When rhombohedral antimony (+2.25% biaxial strain in the (0001) plane) is calculated with DFT (PBEsol), the min. optical phonon freq. at Γ (imag. as negative) is 66.64 1/cm.
We ran PET-OMat-S (machine-learned potential) on LiCoOSe (#160) (at 3 GPa) and found that its min. optical phonon freq. at Γ (imag. as negative) is 187.0 1/cm.